Calculated properties

When monoclinic C6H4Cu2N4S2 [P21/c] is calculated with r²SCAN+rVV10, the formation energy per atom is 0.08 eV atom⁻¹.

We ran r2SCAN on tetragonal TaNiIr2 [P4/mmm] and found that its formation energy per atom is -0.59 eV atom⁻¹.

We ran r²SCAN+rVV10 on monoclinic MnPtS4 [C2/m] and found that its formation energy per atom is -0.59 eV atom⁻¹.

We ran r2SCAN on tetragonal YMg4Ag2 [P42/mnm] and found that its formation energy per atom is -0.17 eV atom⁻¹.

When Na2InVF8 [Cmmm] is calculated with r²SCAN+U, the formation energy per atom is -3.02 eV atom⁻¹.

We ran r2SCAN on LaFeNiSi2 [I-4m2] and found that its formation energy per atom is -0.64 eV atom⁻¹.

When rhombohedral Na2TlTbCl6 [R3] is calculated with r²SCAN+rVV10, the formation energy per atom is -2.17 eV atom⁻¹.

We ran r2SCAN on monoclinic YPd2F8 [C2/m] and found that its formation energy per atom is -2.44 eV atom⁻¹.